* diamond cubic Si [Fd-3m], Bi on Si's site, charge +1, no free-carrier scattering, 1e20 defects/cm³, 300 K, relaxation-time approximation: r2SCAN + T-matrix and Boltzmann transport (remark: this method missed its lab check on dopants that give free carriers) phonon frequency at 50% cumulative lattice thermal conductivity 3.9 THz, phonon mean free path ℓ at which the normalised accumulated κ is 50% 72 nm